Calculated properties

- In8P7As (Cm): r²SCAN shortest P–X distance (X in the first shell) 2.550 Å, longest P bond length in the first coordination shell 2.567 Å
- Ga2Al2PAs3 (Cm): GGA-PBEsol shortest P–X distance (X in the first shell) 2.371 Å, longest P bond length in the first coordination shell 2.395 Å
- ordered NbAs0.25P0.75 (C2): GGA-PBEsol shortest P–X distance (X in the first shell) 2.508 Å, longest P bond length in the first coordination shell 2.552 Å
- ordered InP0.5Sb0.5 (Cm): DFT-LDA shortest P–X distance (X in the first shell) 2.662 Å, longest P bond length in the first coordination shell 2.799 Å
- Al12As9P2Sb (Pm): GGA-PBE shortest P–X distance (X in the first shell) 2.400 Å, longest P bond length in the first coordination shell 2.424 Å
- TaPO5 (C2/c): r²SCAN shortest P–X distance (X in the first shell) 1.519 Å, longest P bond length in the first coordination shell 1.536 Å
- WP2 (tungsten diphosphide) (C2/m): r²SCAN shortest P–X distance (X in the first shell) 2.190 Å, longest P bond length in the first coordination shell 2.745 Å
- AsNb4P5Ta2 (Cm): GGA-PBE shortest P–X distance (X in the first shell) 2.534 Å, longest P bond length in the first coordination shell 2.569 Å
- ordered AlP0.75As0.25 (Cm): GGA-PBE shortest P–X distance (X in the first shell) 2.375 Å, longest P bond length in the first coordination shell 2.402 Å
- Ga5InP6 (Cm): GGA-PBE shortest P–X distance (X in the first shell) 2.351 Å, longest P bond length in the first coordination shell 2.540 Å